Simulation summary

hcp Ru (P63/mmc) | vdW-DF3-opt2 | lowest optical phonon at the zone centre (negative if imaginary): 196.2 cm⁻¹
WMo2STe3Se2 (Cm) | r2SCAN+rVV10 | lowest optical phonon at the zone centre (negative if imaginary): 81.62 cm⁻¹